Crystal, System, Theory, Remark, "log₁₀ of the net reaction rate per surface site (s⁻¹) at 150 °C, side reactions ignored", "log₁₀ of the net reaction rate per surface site (s⁻¹) at 250 °C, side reactions ignored", "log₁₀ of the net reaction rate per surface site (s⁻¹) at 350 °C, side reactions ignored"
amorphous HfO2 with 6.7 OH/nm², "reaction O-H* + HfCp2Cl2 → O-Hf(C5H5)2Cl* + HCl (HfCp2Cl2 = dichlorobis(cyclopentadienyl)hafnium) at a full inhibitor layer of acetic acid (bound by AcOH + OH* → C2H3O2* + H2O; 6.7 per nm²), less one molecule per cell,, 1.19 nm² cell, gas at 10 Pa", transition-state theory on ωB97M-V//r2SCAN+rVV10, "not checked against measurements; a lower path may exist; a surface atom is drawn up, over an unknown barrier; an unconfirmed saddle; one patch of a glass that a learned potential made; with estimated vibrations", -12.5, -10.2, -8.6
amorphous Al2O3 with 7.2 OH/nm², "reaction [C6H5N]H* + AlMe3 → [C6H5N]AlMe2* + CH4 (AlMe3 = trimethylaluminium) at a full inhibitor layer of aniline (bound by aniline + OH* → C6H6N* + H2O; 4.5 per nm²), less one molecule per cell,, 1.11 nm² cell, gas at 10 Pa", transition-state theory on HSE06-D3(BJ)//r2SCAN+rVV10, not checked against measurements; one patch of a glass that a learned potential made; the slab has a lower form; with estimated vibrations, -2.6, -2.6, -2.5
methylated amorphous SiO2 with 2.8 Si-CH3/nm² and 1.4 OH/nm² (model of SiOCH), "reaction Ru(tmm)(CO)3 → Ru(tmm)(CO)2* + CO (Ru(tmm)(CO)3 = tricarbonyl(trimethylenemethane)ruthenium) at a full inhibitor layer of (dimethylamino)trimethylsilane (bound by SiMe3(NMe2) + H* → SiC3H9* + C2H7N; 0.7 per nm²), 1.45 nm² cell, gas at 10 Pa", transition-state theory on optB88-vdW//r2SCAN+rVV10, not checked against measurements; one patch of a glass that a learned potential made; the slab may have a lower form; with estimated vibrations, -14.3, -11.7, -9.9
clean (0001) facet of Ru, "reaction Hf(NMe2)4 → Hf(NMe2)3* + NMe2* (Hf(NMe2)4 = tetrakis(dimethylamido)hafnium) at a full inhibitor layer of benzenethiol (bound by PhSH → C6H5* + S* + ½ H2; 1.9 per nm²), 1.57 nm² cell, gas at 10 Pa", transition-state theory on rev-vdW-DF2//r2SCAN+rVV10, "not checked against measurements; an unconfirmed saddle; the inhibitors move aside, over an unknown barrier; the product can fall back, so it assumes a further step that takes 1 s; with estimated vibrations", -25.5, -22.6, -22.1